Simulation summary

1. Li4Co4RuSi (P2/m), double counting: fixed, bands: r2scan, kelvin: 600: r2SCAN+DMFT at 600 K with a fixed double counting, paramagnetic DMFT bandgap Eg in the PM phase 0.0 eV, largest persistent on-site moment along one axis in the paramagnetic DMFT solution 0.62 μ_B, largest DMFT instantaneous local moment m_inst along the spin quantisation axis 1.45 μ_B
2. Ca2NiPdNH (Pmmm), double counting: fixed, bands: pbesol, kelvin: 600: PBEsol+DMFT at 600 K with a fixed double counting, paramagnetic DMFT bandgap Eg in the PM phase 0.0 eV, m*/m_DFT from DMFT 1.46, γ per formula unit (DMFT) 7.7 mJ/(mol K²), largest persistent on-site moment along one axis in the paramagnetic DMFT solution 0.20 μ_B, largest DMFT instantaneous local moment m_inst along the spin quantisation axis 1.03 μ_B
3. CCo4N5 (No. 115), double counting: fixed, bands: r2scan, kelvin: 600: r2SCAN+DMFT at 600 K with a fixed double counting, paramagnetic DMFT bandgap Eg in the PM phase 0.0 eV, largest persistent on-site moment along one axis in the paramagnetic DMFT solution 1.05 μ_B, largest DMFT instantaneous local moment m_inst along the spin quantisation axis 1.81 μ_B
4. FeSn4Y2 (No. 38), double counting: fixed, bands: r2scan, kelvin: 600: r2SCAN+DMFT at 600 K with a fixed double counting, paramagnetic DMFT bandgap Eg in the PM phase 0.0 eV, largest persistent on-site moment along one axis in the paramagnetic DMFT solution 0.95 μ_B, largest DMFT instantaneous local moment m_inst along the spin quantisation axis 1.94 μ_B
5. CrRu8TiV6 (No. 221), double counting: fixed, bands: r2scan, kelvin: 600: r2SCAN+DMFT at 600 K with a fixed double counting, paramagnetic DMFT bandgap Eg in the PM phase 0.0 eV, long-lived local magnetic moment (DMFT) 2.80 μ_B, instantaneous local moment from dynamical mean-field theory 3.25 μ_B
6. CoFeTi4 (No. 216), double counting: fixed, bands: r2scan, kelvin: 600: r2SCAN+DMFT at 600 K with a fixed double counting, paramagnetic DMFT bandgap Eg in the PM phase 0.0 eV, m*/m_DFT from DMFT 1.20, γ per formula unit (DMFT) 23.1 mJ/(mol K²), largest persistent on-site moment along one axis in the paramagnetic DMFT solution 0.23 μ_B, largest DMFT instantaneous local moment m_inst along the spin quantisation axis 1.80 μ_B
7. KTe2Ti (No. 13), double counting: fixed, bands: r2scan, kelvin: 600: r2SCAN+DMFT at 600 K with a fixed double counting, paramagnetic DMFT bandgap Eg in the PM phase 0.0 eV, largest persistent on-site moment along one axis in the paramagnetic DMFT solution 0.83 μ_B, largest DMFT instantaneous local moment m_inst along the spin quantisation axis 1.63 μ_B
8. CoMg3NiV (No. 216), double counting: fixed, bands: r2scan, kelvin: 600: r2SCAN+DMFT at 600 K with a fixed double counting, paramagnetic DMFT bandgap Eg in the PM phase 0.0 eV, m*/m_DFT from DMFT 1.30, γ per formula unit (DMFT) 15.6 mJ/(mol K²), largest persistent on-site moment along one axis in the paramagnetic DMFT solution 0.33 μ_B, largest DMFT instantaneous local moment m_inst along the spin quantisation axis 1.92 μ_B